Crystal, Symmetry, Case, Functional, Remark, Result
gaseous MoMeF, -, name: fluoro(methyl)molybdenum, binary-encounter-Bethe (BEB) theory on G0W0 levels//ωB97X-D3(BJ), not checked against measurements, total electron impact ionisation cross-section at 70 eV 10.5 Å²; total electron impact ionisation cross-section at 100 eV 10.3 Å²; total electron impact ionisation cross-section at 200 eV 8.41 Å²; total electron impact ionisation cross-section at 500 eV 5.07 Å²; total electron impact ionisation cross-section at 1000 eV 3.11 Å²
monoclinic BiSbTe3, P2/m, "oxygen in an interstitial position (O_i), an ordered alloy", HSE06, -, nearest-neighbor O-Te distance (charge state 0) 1.93 Å; nearest-neighbor O-Sb distance (charge state -2) 2.04 Å